Q: What does HSE06 hybrid DFT give for Pd4S (P-421c)?
A: The electronic DOS in a window of about ±0.4 eV centered on the Fermi energy is 0.374 states/eV per atom.

Q: What does HSE06 hybrid DFT give for a tellurium dopant on a copper site (site 2 of 2) in orthorhombic Cu₃AsS₄ (1 in every 12 substituted)?
A: The electronic DOS in a window of about ±0.4 eV centered on the Fermi energy is 0.155 states/eV per atom.